{"formula": "gas-phase reaction VCl3Br → VCl3 + Br", "xc": "ωB97M(2)//PBE0-D3(BJ)", "bond dissociation enthalpy, ΔH_298 [kJ/mol]": 259.1}
{"formula": "amorphous Si3N4 film surface with NH2 and NH site densities of 4.3 and 4.3 nm⁻², respectively", "case": "reaction N-H* + MoOF4 → N-MoOF3* + HF at a full inhibitor layer of acetic acid (bound by AcOH + NH2* → C2H3O2* + NH3; 4.3 per nm²), surface cell area 1.16 nm²", "xc": "optB88-vdW//r2SCAN+rVV10", "remark": "not checked against measurements; a structure isn't fully relaxed; from a constrained structure, not a true saddle; its edge-sharing tetrahedra may be unusually reactive; one patch of a glass that a learned potential made; the slab has a lower form", "ETS relative to the separated reactants [eV]": 0.07, "activation barrier from the adsorbed state [eV]": 1.36, "TS energy on the inhibited surface relative to that on the uninhibited surface, each at its best site [eV]": 0.81}
{"formula": "monoclinic HfO2", "sg": "P21/c", "case": "interstitial N, charge +3, C1 symmetry, local vibrational mode: the highest of 3, mainly a stretch of O-N", "xc": "PBEsol at r2SCAN's lattice", "remark": "its lab check passed, but had no case like this", "ν_harm [cm⁻¹]": 1244}
{"formula": "the reaction W(C2H5)F3* → WF3* + C2H5* on W(110)", "xc": "RPBE//rev-vdW-DF2", "remark": "this method puts whole depositions too far uphill", "reaction energy at infinite separation of the adsorbed species [eV]": -0.44}
{"formula": "one Pt atom on free-standing monolayer 1T-SnS2 with two S vacancies, one in each face and as close as they can be", "case": "at the transition state for passing through", "xc": "r2SCAN+rVV10", "ΔE_def(sheet) [eV]": 2.87}
{"formula": "Si(100)-(2×1), with one H on each dimer atom", "case": "etch step (*Si)2(*SiH)SiH + I(g) → (*Si)2(*SiH)Si• + HI(g) (I• taking H), 1.18 nm² cell", "xc": "r2SCAN+rVV10", "change in outward dipole moment per cell after the reaction step and removal of any gaseous product, relative to the surface before the step [e Å]": -0.01}
{"formula": "α-quartz SiO2(0001) with 9.7 geminal silanols per nm²", "case": "intact adsorbed AlMe2(OiPr), coverage 0.70 per nm²", "xc": "r2SCAN on r2SCAN+rVV10 geometries", "change in vacuum level on adsorption (after minus before) [eV]": 0.00}
{"formula": "a-In–Ga–Zn–O with cation ratio In:Ga:Zn = 2:1:1", "case": "O atom (bonded to 1 In, 1 Ga and 1 Zn at 1.81 to 2.13 Å), no defects, quench #6", "xc": "HSE06 on r2SCAN geometries", "remark": "such values missed their lab check; a learned potential made the glass", "¹⁷O NMR quadrupolar coupling parameter C_Q [MHz]": 4.23}
{"formula": "Ti substituting for Co at the Σ11 (113)[1-10] symmetric tilt grain boundary in fluorite CoSi2", "case": "one solute atom per 0.94 nm²", "xc": "DFT (PBEsol)", "remark": "not checked against measurements; the fracture surfaces are metastable", "ΔW_sep per solute atom (Rice-Wang), solute at the most stable site of either fracture surface, negative for embrittlement [eV]": -0.75}
{"formula": "SiFI(ads) → SiF(ads) + I(ads) on CoSi(100) with mixed Co/Si termination", "xc": "rev-vdW-DF2", "remark": "not checked against measurements", "reaction energy at infinite separation of the adsorbed species [eV]": 0.24}
{"formula": "a-In–Ga–Zn–O with cation ratio In:Ga:Zn = 3:1:2", "case": "O atom (bonded to 3 In at 2.03 to 2.09 Å), no defects, quench #3", "xc": "LAK on r2SCAN geometries", "remark": "such values missed their lab check; a learned potential made the glass", "¹⁷O NMR quadrupolar coupling parameter C_Q [MHz]": 4.08}
{"formula": "Mo(110), with half a layer of O in threefold hollows (2×1)", "case": "Cl atom (bonded to 3 Mo of the surface) of reacted SiHCl3 (split into Cl2HSi (on O) and Cl (on Mo)), coverage 0.89 per nm²", "xc": "PBEsol ΔSCF on r2SCAN+rVV10 geometries", "remark": "its lab check passed, but had no case like this; other products may be lower", "Cl 2p3/2 BE (vs. EF, one-point calibration to experiment) [eV]": 199.18}
{"formula": "reaction 3/2 Mo(s) + MoCl5(g) → 5/2 MoCl2(s)", "xc": "optB88-vdW//rev-vdW-DF2", "remark": "this method missed its lab check, putting depositions too far uphill", "electronic energy change of the reaction, ΔE [eV]": -3.35, "reaction free energy at 200 °C with each gas at 1 bar [eV]": -2.12, "reaction free energy at 300 °C with each gas at 1 bar [eV]": -1.88, "reaction free energy at 400 °C with each gas at 1 bar [eV]": -1.64}
{"formula": "nickel monosilicide", "sg": "Pnma", "case": "MnP-type, b < a < c, uniaxial tension along [011], all other stress components relaxed", "xc": "DFT (r2SCAN)", "remark": "the structure may change to another form before the highest stress", "transverse strain ε⊥ orthogonal to [100] and the load under an applied tensile strain of 8.8% [%]": -2.4, "transverse strain ε⊥ orthogonal to [100] and the load under an applied tensile strain of 9.4% [%]": -2.7, "transverse strain ε⊥ orthogonal to [100] and the load under an applied tensile strain of 10% [%]": -2.9, "transverse strain ε⊥ orthogonal to [100] and the load under an applied tensile strain of 11.2% [%]": -3.3, "transverse strain ε⊥ orthogonal to [100] and the load under an applied tensile strain of 11.9% [%]": -3.4, "transverse strain ε⊥ orthogonal to [100] and the load under an applied tensile strain of 12.5% [%]": -3.6}
{"formula": "SiF2I/Mo3Si(110) (Si-terminated)", "xc": "r2SCAN+rVV10//rev-vdW-DF2", "remark": "the same calculation in rev-vdW-DF2 missed its lab check", "E_f (vs. HF(g), SiH4(g), HI(g), H2(g)) [eV]": -4.81}
{"formula": "reaction Ru(acac)2(CO)* → Ru(acac)2* + CO* on Ru(10-11)", "case": "acac: acetylacetonate", "xc": "RPBE//rev-vdW-DF2", "remark": "this method puts whole depositions too far uphill", "reaction energy at infinite separation of the adsorbed species [eV]": 0.00}